Computed values

Crystal	System	Theory	Remark	Length of the Cl-Ge bond to the substrate [Å]	z − z(top heavy atom of the adsorbate-free surface) [Å]
Si0.5Ge0.5(100)-(2×1):H with one H per dimer atom	Cl atom (bonded to Ge of the surface) of reacted SOCl2 (split into ClOS (on Si) and Cl (on Ge)), θ = 0.82 nm⁻²	r2SCAN+rVV10	one random arrangement of the alloy; other products may be lower	2.19	2.1